DFT results

Crystal  Symmetry  Case  Theory  Remark  Result
amorphous InGaZnO_x (In/Ga/Zn molar ratio 1/2/1)  -  O atom (bonded to 1 In, 2 Ga and 1 Zn at 1.91 to 2.14 Å), defect-free, melt-quenched sample 4  HSE06 on r²SCAN geometries  such values missed their lab check; a learned potential made the glass  C_Q (e²qQ/h) of ¹⁷O -2.77 MHz
InGaZnO4 with an amorphous structure  -  O atom (bonded to 2 In and 1 Ga; 3.48 Å from the defect) at interstitial H (charge -1; as a hydroxyl; nearest metals Zn at 2.6 Å, Zn at 2.7 Å, In at 2.7 Å, In at 2.9 Å and Zn at 3.4 Å)  DFT-r2SCAN  not checked against measurements; a learned potential made the glass; it may ionize in a larger cell; metals trap two of the electrons, and in HSE06 such forms are almost never as stable as charge +1; without the cell's charged background, about 0.2 eV higher per unit of positive charge; with the core hole its sign may differ  initial-state O 1s core-level binding energy shift relative to the O average in the defect-free film -0.65 eV; initial-state O 1s core-level binding energy shift relative to the same atom in the defect-free structure 0.15 eV
an O vacancy in amorphous Ga2O3  -  180-atom sample no. 4, Fermi level at the conduction band minimum, against ½O2  HSE06 (relaxed in HSE06)  a learned potential made the glass; not checked against measurements; corrected for the glass's own relaxation; a lower path may be missing  ΔEf(min) + ΔEm(long-range) for charge state +2 5.15 eV
aqueous cleavage of the Ga-O bond of [Ga(OH)3-OSi(OH)3]⁻ (a cluster model of a silicate of Ga) by water  -  microsolvated by 3 additional waters, hydrolysis in pure water  LC-ωPBE-D3(BJ)/SMD//B3LYP-D4  this method missed its lab check; the metal has fewer neighbors than in many solids, so may react far more easily than its film; the metal may hold too few waters; ωB97M-V's barriers on metals are below measured ones; forms with a further bridge, which can be much lower, were left out  activation free energy at 25 °C (largest rise from the reactants or any earlier minimum) 73.3 kJ/mol; lg(k/s⁻¹) per bond from Eyring theory in pure H2O at 25 °C 0.0
beta-silicon nitride  P6_3/m  calcium substituting for silicon, defects of charge -2 at 1×10²⁰ cm⁻³, no scattering by free electrons or holes, mean over crystal directions  r²SCAN + T-matrix and Boltzmann transport  this method missed its lab check on dopants that give free carriers; the defect's scattering is probably a little low; this method makes the pure crystal's conductivity far too high  lattice thermal conductivity at 300 K with a boundary scattering length of 20 nm 15.3 W/m·K; lattice thermal conductivity at 300 K with a boundary scattering length of 100 nm 25.0 W/m·K; lattice thermal conductivity at 300 K with a boundary scattering length of 1000 nm 35.5 W/m·K
*Ti(CH3)I3 → *TiI3 + *CH3 on the Al-terminated (110) facet of Al3Ti  -  -  harmonic transition-state theory on r²SCAN+rVV10//rev-vdW-DF2  the same calculation in rev-vdW-DF2 missed its lab check on barriers; may include the slab's own magnetism  log10 of the forward rate constant in s⁻¹ at 200 °C 10.0; log10 of the forward rate constant in s⁻¹ at 300 °C 10.6; log10 of the forward rate constant in s⁻¹ at 400 °C 11.1; log10 kb (s⁻¹ per site, unit coverages) at 300 °C 10.1
amorphous InGaZnO_x (In/Ga/Zn molar ratio 2/1/2)  -  Ga atom (with a share of the trapped electrons; neighbours O at 1.91, 1.99 and 2.05 Å; nearest metal In at 3.09 Å; 1.56 Å from the defect) at an O vacancy holding one H (charge -1; as H on metal; the missing O was bonded to 3 In and 1 Ga; nearest metals Ga at 1.6 Å, In at 2.2 Å, In at 2.4 Å, In at 2.5 Å and Ga at 3.4 Å)  HSE06 on r²SCAN geometries  such values missed their lab check; a learned potential made the glass; the structure isn't a minimum in HSE06; it may ionize in a larger cell; metals trap two of the electrons, and in HSE06 such forms are almost never as stable as charge +1  quadrupole interaction constant C_Q of the ⁷¹Ga nucleus -25.4 MHz; asymmetry parameter η of the electric field gradient tensor 0.40
a 6-atom Pt cluster on Si(111), with one CH3 on each top Si atom  -  lowest form found, unreacted with the surface  HSE06+D3(BJ)//r²SCAN+rVV10  the same calculation in r2SCAN+rVV10 missed its lab check; a larger cell may hold a lower, longer shape; rests on an intact structure that is metastable against reacting with the surface  average energy per atom needed to remove all atoms of the cluster from the surface to vacuum as free atoms 3.11 eV; fragmentation energy, N → 4 + 2 atoms, both fragments adsorbed 3.14 eV
gas-phase dissociative ionization e⁻ + HfCl3(OMe) → HfCl3⁺ + OCH3 + 2 e⁻  -  -  PBE0-D3(BJ)//ωB97X-D3(BJ)  not checked against measurements  thermochemical reaction threshold ΔE(0 K) 12.93 eV
4H-silicon carbide  -  nitrogen-fluorine pair (N_C–F_C), 4H polytype, charge 0, on the C site with 4 Si at 1.89 Å and the C site with 4 Si at 1.88 to 1.90 Å, atom: F with 2 Si at 1.64 to 1.98 Å, part of the defect  HSE06 ΔSCF on r²SCAN geometries  such values missed their lab check, which had only other elements  F 1s core-level binding energy shift relative to substitutional F on the C site in charge state +1 -1.10 eV
tetragonal LaCuSb2  P4/nmm  after r2SCAN structural relaxation  HSE06 + Boltzmann transport with a constant relaxation time  the same calculation in r2SCAN missed its lab check on Hall coefficients for a constant mean free path; without dispersion, so weakly bound layers or chains may lie too far apart; the mean Hall coefficient's sign depends on the scattering that is assumed; so anisotropic that a polycrystal's value can lie far from the mean  ordinary RH at 295 K (H ∥ a, low-field limit, negative if electron-like) -4.84 ×10⁻¹⁰ m³/C; low-field ordinary Hall coefficient RH at 295 K for B ∥ c 1.27 ×10⁻¹⁰ m³/C; low-field ordinary Hall constant at 295 K, averaged over field directions (positive if hole-like) -2.80 ×10⁻¹⁰ m³/C
gas-phase dissociation SiMe2(nBu) → SiMe(nBu) + CH3  -  -  ωB97M-V//ωB97X-D3(BJ)  not checked against measurements  BDE(0 K) 2.60 eV
adsorbed CH3CCH on NiAl(110) (mixed Al/Ni termination, Al precoverage 12.8 nm⁻²)  -  slab cell with a surface area of 0.94 nm²  r²SCAN+rVV10//rev-vdW-DF2  the same calculation in rev-vdW-DF2 missed its lab check on clean surfaces  energy of adsorption (negative = exothermic) -2.06 eV; E_ads − E_ads(clean surface), positive if weaker 0.23 eV
isolated neutral S–Sc diatomic system  -  pair energy minus the sum of the isolated-atom energies, lowest state found  scalar-relativistic ωB97M-V  not checked against measurements  interaction energy at a separation of 1 Å 75.57 eV; interaction energy at a separation of 1.1 Å 47.81 eV; interaction energy at a separation of 1.2 Å 31.15 eV; interaction energy at a separation of 1.3 Å 19.86 eV; interaction energy at a separation of 1.4 Å 11.96 eV; interaction energy at a separation of 1.5 Å 6.097 eV
gas-phase fragmentation of the Rh(O2CH)⁻ anion to Rh⁻ + O2CH  -  -  ωB97M-V//ωB97X-D3(BJ)  not checked against measurements; a ground state's spin is unsure; an atom's spin-orbit lowering may be too small  energy of dissociation at 0 K 3.86 eV
MoO(C2H5)Cl3 adsorbed on Mo(110)  -  -  rev-vdW-DF2  this method missed its lab check; some starts fell apart, so it may be short-lived  formation energy relative to Mo(s), CH4(g), HCl(g), H2O(g) and H2(g) -4.18 eV